DFT results

Cu on diamond(110) / r²SCAN / interface energy 4.51 J/m²